Simulation summary

1. hydroxylated (101) face of α-cristobalite SiO₂ with 4.9 OH nm⁻² present as single silanols, band of the Si-O stretch of OH bonded to Si (mixed with the motion of the slab's own bonds; the higher in wavenumber of 2 such; 2 modes per cell) at the reacting site after the step O-H* + Mo(NtBu)2(NMe2)2 → O-Mo(NtBu)2(NMe2)* + HNMe2, supercell cross-section 1.6 nm²: rev-vdW-DF2 (remark: such values missed their lab check in r2SCAN+rVV10; the product may have lower forms) harmonic wavenumber (intensity-weighted mean) 933 cm-1